{"compound": "L12 MgAg3", "space_group": "Pm-3m", "system": "-0.8% biaxial strain in the (001) plane", "method": "PBEsol", "remark": "doubtful", "strain-induced change in total energy [meV atom⁻¹]": 0.306}
{"compound": "palladium", "space_group": "Fm-3m, No. 225", "system": "applied [110]–[001] shear of +1.12%", "method": "EAM (force field)", "strain-induced change in total energy [meV atom⁻¹]": 0.414, "shear stress component [GPa]": 0.797}
{"compound": "MoSi2-type TaNi2", "system": "uniaxial strain ∥ [110]: +2%", "method": "PET-MAD-S 1.6 (machine-learned potential)", "strain-induced change in total energy [meV atom⁻¹]": 4.951, "uniaxial normal stress (compression negative) [GPa]": 6.171}
{"compound": "wurtzite Si0.5Ge0.5", "space_group": "P63mc, No. 186", "system": "+1.2% (0001) biaxial strain", "method": "LDA", "strain-induced change in total energy [meV atom⁻¹]": 3.912, "mean biaxial stress (tension positive) [GPa]": 2.484}
{"compound": "hexagonal indium nitride", "system": "-1.6% (0001) biaxial strain", "method": "GFN1-xTB (tight binding)", "strain-induced change in total energy [meV atom⁻¹]": 3.760, "mean biaxial stress (tension positive) [GPa]": -2.190}
{"compound": "cubic boron arsenide", "system": "+1.2% (110) biaxial strain", "method": "AM05", "strain-induced change in total energy [meV atom⁻¹]": 4.214, "mean biaxial stress (tension positive) [GPa]": 4.114}
{"compound": "vanadium", "space_group": "Im-3m, No. 229", "system": "uniaxial strain ∥ [001]: +1.5%", "method": "PET-OMat-S (machine-learned potential)", "strain-induced change in total energy [meV atom⁻¹]": 1.279, "uniaxial normal stress (compression negative) [GPa]": 2.055}
{"compound": "NaCl-type lithium iodide", "system": "-0.75% (001) biaxial strain", "method": "PBEsol", "strain-induced change in total energy [meV atom⁻¹]": 0.517, "mean biaxial stress (tension positive) [GPa]": -0.380}